Simulation summary

formula  symmetry  system  functional  remark  result
Al2Ni  I4/mmm, #139  -  PBEsol+DMFT  -  largest local d moment surviving at long times in the paramagnet 0.000 μB; maximum equal-time d-shell moment 0.932 μB
full-Heusler GaCo2V  -  iridium at the cobalt position, doped with 12.5% iridium  PBEsol+DMFT  -  largest local d moment surviving at long times in the paramagnet 0.779 μB; maximum equal-time d-shell moment 1.836 μB
hcp Ni  P63/mmc  (10-11) surface, 3.7 Å film  PBEsol+DMFT  -  largest local d moment surviving at long times in the paramagnet 0.539 μB; maximum equal-time d-shell moment 1.037 μB; quasiparticle mass enhancement 1/Z 3.600
NiMg2Br6  C2/m, #12  tellurium at the bromine position (next to 2 Mg and 1 Ni), 1/18 substitution  PBEsol+DMFT  -  largest local d moment surviving at long times in the paramagnet 1.882 μB; maximum equal-time d-shell moment 1.915 μB
Au4MnHf (110) surface  P4/mmm, #123  9.8 Å slab  PBEsol+DMFT  -  largest local d moment surviving at long times in the paramagnet 3.927 μB; maximum equal-time d-shell moment 4.006 μB
MnMg3N3  P3, #143  -  PBEsol+DMFT  -  largest local d moment surviving at long times in the paramagnet 2.129 μB; maximum equal-time d-shell moment 2.548 μB
NbTa2O6  P4_2/mnm, #136  scandium at the niobium position, 1/4 substitution  PBEsol+DMFT  -  largest local d moment surviving at long times in the paramagnet 0.382 μB; maximum equal-time d-shell moment 1.478 μB
MoSc5N6  C2/m, #12  -  PBEsol+DMFT  -  largest local d moment surviving at long times in the paramagnet 0.913 μB; maximum equal-time d-shell moment 1.899 μB
PdCo  P-6m2, #187  -  PBEsol+DMFT  -  largest local d moment surviving at long times in the paramagnet 1.668 μB; maximum equal-time d-shell moment 1.904 μB; quasiparticle mass enhancement 1/Z 4.463
D019 GaFe3  -  nickel at the iron position, 1/18 substitution  PBEsol+DMFT  -  largest local d moment surviving at long times in the paramagnet 1.752 μB; maximum equal-time d-shell moment 2.326 μB
PbVO3Cl  Pnma  neutral Pb interstitial, 48-atom cell  PBEsol+DMFT  doubtful: the result may have an error that comes from the set-up or the analysis  largest local d moment surviving at long times in the paramagnet 0.967 μB; maximum equal-time d-shell moment 1.661 μB
Hg2PdRb2Cl8  C2/m, #12  fluorine at the chlorine position (1-fold site), 1/16 substitution  PBEsol+DMFT  -  largest local d moment surviving at long times in the paramagnet 0.028 μB; maximum equal-time d-shell moment 0.807 μB